Simulation summary

1. ZnInGaO4 (indium gallium zinc oxide) (R3m), point defect Re_In, ordered structure, charge state +1, 3 unpaired electrons, phonon-carrier scattering neglected, defect concentration 1×10²⁰ cm⁻³, T = 300 K, RTA: PBEsol (partly with r²SCAN force constants) + T-matrix and Boltzmann transport (remark: the same calculation in r2SCAN missed its lab check on dopants that give free carriers; the defect's scattering is probably a little low; leaves out scattering by the defect's spin or reorientation; the real, disordered material conducts heat much less well) upper cutoff frequency for 50% of the cumulative phonon thermal conductivity 1.6 THz, phonon mean free path at 50% cumulative thermal conductivity 180 nm
2. 3C-silicon carbide (F-43m), point defect Ga_C, RTA at 300 K, q = +1, S = 2/2, n_def = 1×10²⁰ cm⁻³, without phonon–carrier scattering: r²SCAN + T-matrix and Boltzmann transport (remark: this method missed its lab check on dopants that give free carriers; the defect's scattering is probably a little low; leaves out scattering by the defect's spin or reorientation; may not be converged in the phonon mesh; rough, as its electronic state depends on the k-points) upper cutoff frequency for 50% of the cumulative phonon thermal conductivity 1.9 THz, phonon mean free path at 50% cumulative thermal conductivity 2800 nm